| Compound | Space group | Theory | Remark | Magnetic moment [μB per atom] |
|---|---|---|---|---|
| CuZn9O10 | P1 | r2SCAN+U+rVV10 | - | 0.0 |
| ScVCoB6 | Pmma | DFT (r2SCAN) | - | 0.0 |
| O3-LiCrO2 | - | r2SCAN+U+rVV10 | - | 0.0 |
| Ti2VMoB8 | R3m | DFT (r2SCAN) | - | 0.0 |
| Y2RhSi2 | C2/m | DFT (r2SCAN) | - | 0.0 |
| Ti3Fe2N2 | I4/mmm | DFT (r2SCAN) | - | 0.0 |
| La4AsO2 | C2/m, No. 12 | r2SCAN+rVV10 | the magnetic order is undecided | 0.1 |
| RuTeS | P2_1, No. 4 | r2SCAN+rVV10 | - | 0.0 |